MgZn₃Se₃Te in P3m1, #156, biaxially strained by -0.5% in the (112̄0) plane; PET-OMAD-S (machine-learned potential); lowest ω_opt(Γ) (< 0 if imaginary): 35.91 cm-1